Zr2W3Ni (C2), at 8 GPa; PBEsol; cell volume per atom 16.1 Å³ per atom